According to PET-OMat-S (machine-learned potential), CrNbC2 (P-6m2) has a softest optical mode frequency at q = 0 (negative if unstable) of 240.3 cm-1.
At the PET-OMat-S (machine-learned potential) level, cubic Re2Zn2O7 (Fd-3m) shows a softest optical mode frequency at q = 0 (negative if unstable) of -224.3 cm-1.
According to DFT (PBEsol), cubic MnGa2O4 (manganese gallium oxide) (Fd-3m) has a softest optical mode frequency at q = 0 (negative if unstable) of 128.3 cm-1.
According to MACE-MPA-0 (machine-learned potential), monoclinic CuZrHfP (P2_1/m) has a softest optical mode frequency at q = 0 (negative if unstable) of 91.26 cm-1.
According to DFT (PBE), monoclinic Mo2NbTi (C2/m) has a softest optical mode frequency at q = 0 (negative if unstable) of 160.6 cm-1.
According to DFT (PBEsol), GeSi3 (P-6m2) has a softest optical mode frequency at q = 0 (negative if unstable) of 64.64 cm-1.
According to DFT (PBE), Zn2SSe (P3m1) (-1% uniaxial strain along [11-20]) has a softest optical mode frequency at q = 0 (negative if unstable) of 57.93 cm-1.
According to DFT (PBE), rhombohedral SnSi7 (R3) has a softest optical mode frequency at q = 0 (negative if unstable) of 94.23 cm-1.